DFT results

Mg2NF [I41/amd], -2% biaxial strain in the (110) plane by HSE06@PBE → calculated VBM–CBM gap 3.63 eV
rhombohedral CaYPS [R3m, no. 160] by hybrid DFT (HSE06) → calculated VBM–CBM gap 1.27 eV
tetragonal Ta$_3$Pd$_2$ [I4/mmm, no. 139] by hybrid DFT (HSE06) → calculated VBM–CBM gap 0.00 eV
CsAgMgTe2 [I-4m2], +3% uniaxial strain along [100], other dimensions held by hybrid DFT (HSE06) → calculated VBM–CBM gap 2.34 eV